SrPdP (P-6m2, hexagonal), (11-20) surface plane, 6.1 Å film / r2SCAN+D3(BJ)-ATM+SOC / electron work function 3.3 eV
NbRh2Al, (110) film, about 8 Å thick, with Sn for the outermost Al / HISS / electron work function 4.5 eV
ordered W0.625Mo0.375 (R32, rhombohedral), (10-10) surface plane, 8.2 Å film / HISS / electron work function 4.5 eV
Ta4InSe4S4 (F-43m, cubic), (001) surface plane, 15.6 Å film / HSE06 / electron work function 4.9 eV